Task: estimate the r2SCAN+rVV10//rev-vdW-DF2 result for the reaction MoCp(CO)2(NO)(g) + 29/10 CH3OH(g) → Mo(s) + 4/5 CpH(g) + 59/10 HCHO(g) + 1/2 N2(g) (remark: this method missed its lab check, putting depositions too far uphill).
Answer: electronic energy of reaction 4.66 eV, Gibbs reaction energy at 200 °C, all gases at 1 bar each 1.82 eV, Gibbs reaction energy at 300 °C, all gases at 1 bar each 1.34 eV and Gibbs reaction energy at 400 °C, all gases at 1 bar each 0.86 eV

Task: estimate the LAK with a full core hole on r2SCAN geometries result for an O atom (neighbours Zn at 1.96 Å (which has 4 O), In at 2.06 Å (5 O), In at 2.10 Å (5 O); 2.63 Å from the defect) at an O vacancy (charge 0; the missing O was bonded to 2 Ga and 1 Zn; nearest metals Ga at 1.5 Å, Zn at 1.8 Å, In at 2.5 Å, Ga at 3.0 Å and Zn at 3.2 Å) in amorphous InGaZnO_x (In/Ga/Zn molar ratio 2/3/1) (1 eV broadening, energy scale calibrated to ZnO's measured peak) (remark: not checked against measurements; a learned potential made the glass).
Answer: peak absorption cross section at the oxygen K edge (1st peak out of 3) 0.86 Mb, O K-edge XAS peak cross-section (peak 2 of 3) 0.69 Mb and O K-edge XANES intensity at the top of peak 3 of 3 (as a cross section) 0.64 Mb

Q: What does HSE06//r2SCAN+rVV10 give for diamond(111), with one H on each top C atom, after replacing 4.6 H per nm² by Cl (0.88 nm² cell) (remark: r2SCAN+rVV10 missed its lab check on level shifts)?
A: The HOMO level of the slab's upper half relative to vacuum is -5.82 eV and the conduction band minimum of the slab's upper half relative to vacuum is -1.11 eV.

Q: What does BEEF-vdW on rescaled rev-vdW-DF2 geometries give for inward nitrogen diffusion at Al3Ti(110) (Al-terminated) (the most weakly bound atom of an adsorbed layer of 10.0 N atoms/nm² (7 per cell), with the others left on the surface, from its most stable site on the surface to that up to 2.15 Å deep) (remark: not checked against measurements; the layer reconstructs the surface, and other reconstructions may be lower; metastable, as a structure with a displaced host atom lies over 1 eV lower; the highest saddle may be that of a move along the surface; the saddle leads to a state with a displaced host atom; not the effective barrier, as the route passes a lower minimum that would trap the atom)?
A: The energy of the saddle point relative to the starting site, without zero-point energy is 0.20 eV.

Task: estimate the harmonic transition-state theory on RPBE//rev-vdW-DF2 result for the dissociation of Ir(hfac)(CO)2* into Ir(CO)2* and hfac* on Ir(100) (hfac: hexafluoroacetylacetonate) (remark: the barrier may be too low, as DFT didn't follow the whole path; it probably has a faster way to split).
Answer: log10 kf(200 °C) in s⁻¹ 4.2, log10 kf(300 °C) in s⁻¹ 5.8, log10 kf(400 °C) in s⁻¹ 6.9, log10 of the reverse rate constant in s⁻¹ at 300 °C, per site at unit coverages -2.0 and log10 of the reactive sticking coefficient at 300 °C -4.5

Task: estimate the RPBE//r2SCAN+rVV10 result for the removal of one surface atom as SiF3(g) on dimer-reconstructed Si(100)-(2×1) surface, each dimer atom capped by one H, after uptake of 2.5 HF nm⁻² (1.18 nm² cell) (remark: not checked against measurements; a rebuilt layer, which a real surface needn't reach; an upper bound).
Answer: E_removal (easiest site found, any ligands from the surface) 2.70 eV

Q: What does LAK ΔSCF on r2SCAN geometries give for a hydroxyl's O at interstitial H (charge +1) in a-GaZnO (Ga:Zn = 1:1) (remark: a learned potential made the glass; some sites include a lasting rearrangement of the glass)?
A: The 1σ spread of the O 1s core-level binding-energy shift over 32 sites is 0.35 eV.

Q: What does HSE06 on r2SCAN geometries give for an O atom (bonded to 3 Ga; 2.83 Å from the defect) at an O vacancy holding one H (charge -1; as H on metal; the missing O was bonded to 3 Ga; nearest metals Ga at 2.0 Å, Ga at 2.0 Å, Ga at 2.6 Å, Ga at 2.7 Å and Ga at 3.0 Å) in a-Ga2O3 (remark: such values missed their lab check; a learned potential made the glass; metals trap two of the electrons)?
A: The oxygen-17 quadrupolar coupling C_Q is 5.17 MHz.